Q: What does HSE06 give for (V_N + H) near the interface of GaN(0001) with overlying Al₂SiO₅ (in the GaN, 0.8 Å away from interface 2 with Al₂SiO₅, nitrogen face (0001̄)) (remark: one site in one model; includes a wider rearrangement of the stack; the passivant doesn't stay bonded at the defect; its depth differs with its charge; not checked against measurements)?
A: The passivation reaction energy relative to H₂ molecules, with the Fermi level at GaN midgap (negative if exothermic) is -0.57 eV.

Task: estimate the HSE06-D3(BJ)//r2SCAN+rVV10 result for the etch step (*Si)2(*SiH)SiH + F2(g) → (*Si)(*SiH)SiHF + *SiF (F2 breaking the Si-Si back bond; doped with As; As in place of a subsurface Si, two bonds from the site) on silicon (100) surface in the 2×1 reconstruction with one hydrogen atom at each end of every dimer (lateral cell size: 1.18 nm²) (remark: for very heavy doping, and the dopant's effect is uncertain by about 0.1 eV; its electronic state is in doubt; its k-points omit Γ, so the gap may be too wide).
Answer: theoretical E_g (thin slab with surface states, after the step, any gaseous product desorbed) 0.19 eV, top of the slab's occupied states relative to vacuum at the end of the step, with any evolved gas removed -3.74 eV and lowest unoccupied eigenvalue of the reacted slab, referenced to the vacuum level, with no gas-phase products present -3.54 eV

Task: estimate the rev-vdW-DF2 result for the reaction CH3OH* → CH3* + OH* on Ru(10-15) precovered with 2.4 Me-amd per nm² (1.69 nm² cell, Me-amd: N,N'-dimethylacetamidinate) (remark: this method missed its lab check on clean surfaces' barriers; the clean surface was searched harder than the layer; the clean surface's cell may differ in width).
Answer: change in transition-state energy from the clean surface, with both energies relative to the gas 0.61 eV

Q: What does HSE06 on r2SCAN geometries give for a Zn atom (bonded to 5 O; 3.16 Å from the defect) at an O vacancy holding one H (charge +1; as H on metal; the missing O was bonded to 2 In and 1 Zn; nearest metals Zn at 1.9 Å, In at 2.2 Å, In at 2.5 Å, Zn at 3.2 Å and In at 3.2 Å) in amorphous In-Zn oxide (In:Zn = 5:1) (remark: such values missed their lab check; a learned potential made the glass)?
A: The ⁶⁷Zn quadrupolar coupling constant C_Q is -12.8 MHz.

Q: What does RPBE on r2SCAN+rVV10 geometries give for one Mg atom on free-standing pristine monolayer GaS (remark: not checked against measurements; the highest hop lies on one face, not in the crossing)?
A: The out-of-plane migration barrier through the layer from the landing site is 1.51 eV.

Task: estimate the PBEsol + non-self-consistent spin-orbit coupling on rescaled r2SCAN geometries result for HfN in Fm3̄m (remark: not checked against measurements).
Answer: bulk ballistic conductance per unit area along [12̄1] at 300 K 1.15 ×10¹⁵ S/m²

Q: What does harmonic transition-state theory on r2SCAN+rVV10//rev-vdW-DF2 give for the reaction Sc(acac)3* → Sc(CH3C(O)CHC(CH2)O)(acac)2* + H* on Sc/Si-terminated ScSi(010) (axes c < a < b) (acac: acetylacetonate) (remark: the same calculation in rev-vdW-DF2 missed its lab check on barriers)?
A: The log₁₀ of the forward rate constant k_f (s⁻¹) at 200 °C is 6.8, the log₁₀ of the forward rate constant k_f (s⁻¹) at 300 °C is 8.0, the log₁₀ of the forward rate constant k_f (s⁻¹) at 400 °C is 8.8, the log₁₀(k_−1/s⁻¹), reverse step, per site with θ = 1 for each reacting adsorbate, T = 300 °C is 2.9 and the common logarithm of the reaction probability per molecule striking the surface from the gas at 300 °C is 0.0.

Q: What does r2SCAN+rVV10 with HSE06 band edges give for a carbon interstitial in B1 PbSe (remark: a lower state may be missing; this method missed its lab check on levels)?
A: The zero-phonon line energy E_ZPL for capture of a hole by the defect with charge -1 is 0.56 eV, the Franck–Condon shift for hole capture at charge -1 is 0.21 eV, the average phonon energy for hole capture in charge state -1 is 29 meV, the lower bound to the Huang-Rhys S factor for hole capture at a centre in charge state -1 is 7.4, the classical activation barrier to radiationless hole capture at a centre of charge -1 is 0.14 eV and the luminescence band width at 300 K for capture of a hole by the defect with charge -1 is 0.26 eV.

Q: What does RPBE//r2SCAN+rVV10 give for the removal of one surface atom as SiBr3(g) on asymmetric-dimer Si₀.₅Ge₀.₅(100)-p(2×2) dosed from the pristine state to 13.1 adsorbed Br per nm² (in-plane supercell area: 1.23 nm2) (remark: not checked against measurements; a rebuilt layer, which a real surface needn't reach; an upper bound; one random arrangement of the alloy)?
A: The removal energy at the easiest site found, with any ligands taken from the surface is 0.96 eV.

Task: estimate the RPBE//rev-vdW-DF2 result for chlorine transfer to the surface (SiH₃Cl* → SiH₃* + Cl*) on Si-terminated Mo₃Si(110) with an initial Si adatom density of 8.9 nm⁻² (periodic surface cell of 1.35 square nanometres) (remark: the reactant is unbound in this method, so this means little).
Answer: E_a from the adsorbed reactant 0.61 eV

Task: estimate the r2SCAN with semicore states result for an O atom (bonded to 3 Ga at 1.80 to 2.06 Å) in amorphous indium gallium zinc oxide with an atomic ratio of In:Ga:Zn = 1:4:1 (no defects, quench #7) (remark: such values missed their lab check; a learned potential made the glass).
Answer: C_Q(¹⁷O) 5.11 MHz

Task: estimate the LDA on r2SCAN+rVV10 geometries result for a free-standing (10-10) film of 6 cation layers cut from wurtzite (P63mc) ZnO (2×1 cell, bare, doped with 1 In for Zn and 1 N for O per 34 Å² cell, dopants in the second cation layer) (remark: not checked against measurements).
Answer: solution energy (taking up bixbyite In2O3 and NH3 and giving off wurtzite ZnO and H2O) 1.858 eV per In and E_vac offset change vs. undoped film (dopant-side face − far face) -0.01 eV

Q: What does G0W0 from r2SCAN + r2SCAN relaxation energies give for a molybdenum interstitial in rhombohedral BaTiO₃ (remark: a lower state may be missing; less sure for a partly filled d or f shell; an unsure finite-size correction; the host's gap is unsure; the guest may have taken a host atom's site; not converged with the cell's size; not checked against measurements)?
A: The (6+/5+) thermodynamic transition level above the valence band edge is 2.17 eV.

Q: What does PBEsol on HSE06 geometries give for a lanthanum atom occupying an aluminum lattice site next to a carbon atom occupying an oxygen lattice site in α-Al₂O₃ in R3̄c (charge -1, spin 1/2, about C1 symmetry, nucleus: O with 4 Al at 1.85 to 1.95 Å, 2.67 Å from the atom with the most spin)?
A: The ¹⁷O Fermi contact term is -19.0 MHz, the ¹⁷O dipolar hyperfine coupling T (A∥ = a_iso + 2T) is -3.79 MHz, the ¹⁷O quadrupole coupling constant is 1.95 MHz and the local spin population from Voronoi analysis is 0.027 electrons.

Task: estimate the r2SCAN on HSE06 geometries result for an indium atom occupying a gallium lattice site next to a calcium atom occupying a gallium lattice site in wurtzite GaN (charge 0, spin 1/2, about C1 symmetry, nucleus: Ga with 4 N at 1.92 to 1.98 Å, 1.98 Å from the atom with the most spin) (remark: the isotropic part lacks core polarization; in a test radical the isotropic part was over 25% off the all-electron value).
Answer: isotropic hyperfine parameter a(⁶⁹Ga) -82.2 MHz and anisotropic part (A∥ − a_iso)/2 of the ⁶⁹Ga hyperfine interaction -2.20 MHz

Q: What does RPBE on rescaled rev-vdW-DF2 geometries give for B diffusion into the stepped Ir(211) surface (boron at 1.4 atoms per nm², moving from its lowest energy minimum at depths up to 2.15 Å to its lowest at depths of 2.15 to 4.3 Å) (remark: not checked against measurements)?
A: The overall energy barrier without zero-point correction is 2.27 eV.